gaseous GeCl2(OiPr), name: dichloro(isopropoxo)germanium | ωB97M-V//ωB97X-D3(BJ) | Cl 3p character of the orbital vacated on vertical ionization 29 % | Ge 4s character of the orbital vacated on vertical ionization 24 % | Ge 4p character of the orbital vacated on vertical ionization 24 % | O 2p character of the orbital vacated on vertical ionization 15 % | proportion of the orbital vacated on vertical ionisation lying outside the occupied shells of the free atoms 5 % | root-mean-square radius of the orbital emptied on vertical ionisation 2.0 Å